Computed values

Crystal; Symmetry; Theory; Result
SrCaBiAmO6; P-1, triclinic; r2SCAN; "occupation n_6s per Bi atom 1.7; Bi 6s-band center vs. VBM (occupied states) -8.40 eV; occupation n_6p per Bi atom 1.3; Bi 6p-band center vs. VBM (occupied states) -4.28 eV; occupation n_6d per Am atom 1.5; Am 6d-band center vs. VBM (occupied states) -3.56 eV"
LiAg2MnCl6; P1; r²SCAN+U; "occupation n_4d per Ag atom 9.7; Ag 4d-band center vs. VBM (occupied states) -2.38 eV; occupation n_3d per Mn atom 5.2; Mn 3d-band center vs. VBM (occupied states) -3.03 eV; occupation n_3p per Cl atom 5.6; Cl 3p-band center vs. VBM (occupied states) -2.54 eV"
KCdIn6; P4/mmm, tetragonal; r2SCAN; "occupation n_3p per K atom 6.0; centroid of the occupied K 3p PDOS (E_F = 0) -15.25 eV; occupation n_4d per Cd atom 9.9; centroid of the occupied Cd 4d PDOS (E_F = 0) -9.45 eV; occupation n_5s per In atom 1.2; centroid of the occupied In 5s PDOS (E_F = 0) -5.46 eV"
Nb2RuB2; P4/mbm; r2SCAN; "occupation n_4d per Nb atom 4.0; centroid of the occupied Nb 4d PDOS (E_F = 0) -3.55 eV; occupation n_4d per Ru atom 7.1; centroid of the occupied Ru 4d PDOS (E_F = 0) -3.43 eV; occupation n_2p per B atom 2.5; centroid of the occupied B 2p PDOS (E_F = 0) -4.13 eV"
Ti4Cr2In5; P2/m, monoclinic; r2SCAN; "occupation n_3d per Ti atom 2.9; centroid of the occupied Ti 3d PDOS (E_F = 0) -1.48 eV; occupation n_3d per Cr atom 5.0; centroid of the occupied Cr 3d PDOS (E_F = 0) -1.96 eV; occupation n_5s per In atom 1.1; centroid of the occupied In 5s PDOS (E_F = 0) -5.90 eV"
Na2ZnPd2O6; C2/m, monoclinic; r2SCAN; "occupation n_3d per Zn atom 9.9; Zn 3d-band center vs. VBM (occupied states) -4.18 eV; occupation n_4d per Pd atom 7.9; Pd 4d-band center vs. VBM (occupied states) -3.65 eV; occupation n_2p per O atom 5.0; O 2p-band center vs. VBM (occupied states) -2.89 eV"
RuRhAl2; Fm-3m, cubic; r2SCAN; "occupation n_4d per Ru atom 7.7; centroid of the occupied Ru 4d PDOS (E_F = 0) -2.12 eV; occupation n_4d per Rh atom 8.5; centroid of the occupied Rh 4d PDOS (E_F = 0) -2.82 eV; occupation n_3p per Al atom 2.0; centroid of the occupied Al 3p PDOS (E_F = 0) -3.92 eV"
Pt4Ag; R-3m, rhombohedral; r2SCAN; "occupation n_5d per Pt atom 9.0; centroid of the occupied Pt 5d PDOS (E_F = 0) -3.20 eV; occupation n_4d per Ag atom 9.8; centroid of the occupied Ag 4d PDOS (E_F = 0) -4.49 eV"
BaIn6Ge2; P4/mmm, tetragonal; r2SCAN; "occupation n_5p per Ba atom 6.0; centroid of the occupied Ba 5p PDOS (E_F = 0) -13.87 eV; occupation n_5s per In atom 1.3; centroid of the occupied In 5s PDOS (E_F = 0) -4.53 eV; occupation n_5p per In atom 1.7; centroid of the occupied In 5p PDOS (E_F = 0) -3.57 eV"
Zr2ON2; P1, triclinic; r2SCAN; "occupation n_4d per Zr atom 1.9; Zr 4d-band center vs. VBM (occupied states) -3.13 eV; occupation n_2p per O atom 4.9; O 2p-band center vs. VBM (occupied states) -3.88 eV; occupation n_2p per N atom 4.2; N 2p-band center vs. VBM (occupied states) -2.03 eV"
YbH2; Fm-3m; r2SCAN; "occupation n_5d per Yb atom 1.7; centroid of the occupied Yb 5d PDOS (E_F = 0) -4.01 eV; occupation n_4f per Yb atom 13.7; centroid of the occupied Yb 4f PDOS (E_F = 0) -0.59 eV; occupation n_1s per H atom 1.1; centroid of the occupied H 1s PDOS (E_F = 0) -4.68 eV"
SmNiAs; P-6m2; r2SCAN; "occupation n_4p per As atom 3.9; centroid of the occupied As 4p PDOS (E_F = 0) -3.56 eV"
Ti4V2Si3C3; C2/c, monoclinic; r2SCAN; "occupation n_2p per C atom 3.3; centroid of the occupied C 2p PDOS (E_F = 0) -3.98 eV"
Rh2O3(II)-type Fe2O3; -; r²SCAN+U; "occupation n_3d per Fe atom 5.7; Fe 3d-band center vs. VBM (occupied states) -5.79 eV; occupation n_2p per O atom 5.2; O 2p-band center vs. VBM (occupied states) -3.08 eV"
Co4B2S6O25; P-1, triclinic; r²SCAN+U; "occupation n_2p per O atom 4.9; O 2p-band center vs. VBM (occupied states) -3.72 eV"
Cu5Mg4Te3O18; C2/c, monoclinic; r²SCAN+U; "occupation n_2p per O atom 5.2; O 2p-band center vs. VBM (occupied states) -3.18 eV"
In4IBrCl2; P2/m, monoclinic; r²SCAN+rVV10; "occupation n_5s per In atom 1.8; In 5s-band center vs. VBM (occupied states) -3.22 eV; occupation n_5p per In atom 0.9; occupation n_5p per I atom 5.1; I 5p-band center vs. VBM (occupied states) -2.80 eV; occupation n_4p per Br atom 5.3"
ScIn2VO6; R3; r²SCAN+U; "occupation n_3d per Sc atom 1.2; Sc 3d-band center vs. VBM (occupied states) -4.35 eV; occupation n_5s per In atom 0.5; In 5s-band center vs. VBM (occupied states) -6.45 eV; occupation n_5p per In atom 0.7; In 5p-band center vs. VBM (occupied states) -4.76 eV"
RuIrPdPt; P4mm, tetragonal; r2SCAN; "occupation n_4d per Ru atom 7.1; centroid of the occupied Ru 4d PDOS (E_F = 0) -3.42 eV; occupation n_5d per Ir atom 7.8; centroid of the occupied Ir 5d PDOS (E_F = 0) -3.74 eV; occupation n_4d per Pd atom 9.2; centroid of the occupied Pd 4d PDOS (E_F = 0) -3.05 eV"
La2RhGe3; Pmm2, orthorhombic; r2SCAN; "occupation n_5d per La atom 2.0; centroid of the occupied La 5d PDOS (E_F = 0) -2.37 eV; occupation n_4f per La atom 0.2; centroid of the occupied La 4f PDOS (E_F = 0) -1.58 eV; occupation n_4d per Rh atom 8.4; centroid of the occupied Rh 4d PDOS (E_F = 0) -2.34 eV"
Ba3SrAs2N; Immm, orthorhombic; r²SCAN+rVV10; "occupation n_5p per Ba atom 5.9; centroid of the occupied Ba 5p PDOS (E_F = 0) -12.83 eV; occupation n_4s per As atom 1.8; centroid of the occupied As 4s PDOS (E_F = 0) -8.73 eV; occupation n_4p per As atom 4.8; centroid of the occupied As 4p PDOS (E_F = 0) -0.68 eV"
Nb5GaSb2; I4/mcm, tetragonal; r2SCAN; "occupation n_5s per Sb atom 1.3; centroid of the occupied Sb 5s PDOS (E_F = 0) -10.88 eV; occupation n_5p per Sb atom 3.3; centroid of the occupied Sb 5p PDOS (E_F = 0) -4.41 eV"
Ir2O2F3; C2/c; r2SCAN; "occupation n_5d per Ir atom 6.8; centroid of the occupied Ir 5d PDOS (E_F = 0) -3.33 eV; occupation n_2p per O atom 4.8; centroid of the occupied O 2p PDOS (E_F = 0) -6.08 eV; occupation n_2p per F atom 5.6; centroid of the occupied F 2p PDOS (E_F = 0) -6.11 eV"
Ti3NTe; Cmcm; r2SCAN; "occupation n_5p per Te atom 4.4; centroid of the occupied Te 5p PDOS (E_F = 0) -5.22 eV"
BaPdAsO6; P312, trigonal; r2SCAN; "occupation n_5p per Ba atom 5.9; centroid of the occupied Ba 5p PDOS (E_F = 0) -10.43 eV; occupation n_4d per Pd atom 7.7; centroid of the occupied Pd 4d PDOS (E_F = 0) -4.04 eV; occupation n_4s per As atom 0.6; centroid of the occupied As 4s PDOS (E_F = 0) -8.91 eV"
Ba3MnN3; P6_3/m, hexagonal; r2SCAN; "occupation n_5p per Ba atom 6.0; centroid of the occupied Ba 5p PDOS (E_F = 0) -13.67 eV; occupation n_3d per Mn atom 5.3; centroid of the occupied Mn 3d PDOS (E_F = 0) -3.36 eV; occupation n_2p per N atom 4.3; centroid of the occupied N 2p PDOS (E_F = 0) -3.42 eV"
Y2ZnIn2; C2/m; r2SCAN; "occupation n_4d per Y atom 2.1; centroid of the occupied Y 4d PDOS (E_F = 0) -1.69 eV; occupation n_3d per Zn atom 9.9; centroid of the occupied Zn 3d PDOS (E_F = 0) -7.42 eV; occupation n_5s per In atom 1.2; centroid of the occupied In 5s PDOS (E_F = 0) -5.86 eV"
Zr2V3Ni; R-3m, rhombohedral; r2SCAN; "occupation n_4d per Zr atom 3.2; centroid of the occupied Zr 4d PDOS (E_F = 0) -1.63 eV; occupation n_3d per V atom 4.0; centroid of the occupied V 3d PDOS (E_F = 0) -1.34 eV; occupation n_3d per Ni atom 8.7; centroid of the occupied Ni 3d PDOS (E_F = 0) -2.46 eV"
Mg2Ag5Ga5; C2/m, monoclinic; r2SCAN; "occupation n_4d per Ag atom 9.8; centroid of the occupied Ag 4d PDOS (E_F = 0) -5.38 eV; occupation n_4s per Ga atom 1.4; centroid of the occupied Ga 4s PDOS (E_F = 0) -6.12 eV; occupation n_4p per Ga atom 2.5; centroid of the occupied Ga 4p PDOS (E_F = 0) -3.56 eV"
Sr8Bi5I; I-4, tetragonal; r²SCAN+rVV10; "occupation n_6s per Bi atom 1.8; Bi 6s-band center vs. VBM (occupied states) -9.86 eV; occupation n_6p per Bi atom 4.9; Bi 6p-band center vs. VBM (occupied states) -1.30 eV; occupation n_5p per I atom 5.7; I 5p-band center vs. VBM (occupied states) -4.79 eV"
Ca3Pt4Ge4; Immm, orthorhombic; r2SCAN; "occupation n_5d per Pt atom 9.1; centroid of the occupied Pt 5d PDOS (E_F = 0) -3.44 eV; occupation n_4s per Ge atom 1.6; centroid of the occupied Ge 4s PDOS (E_F = 0) -8.90 eV; occupation n_4p per Ge atom 3.2; centroid of the occupied Ge 4p PDOS (E_F = 0) -3.23 eV"
CrNi4Zn3; P4/mmm, tetragonal; r2SCAN; "occupation n_3d per Cr atom 5.1; centroid of the occupied Cr 3d PDOS (E_F = 0) -2.15 eV; occupation n_3d per Ni atom 9.0; centroid of the occupied Ni 3d PDOS (E_F = 0) -1.81 eV; occupation n_3d per Zn atom 10; centroid of the occupied Zn 3d PDOS (E_F = 0) -7.42 eV"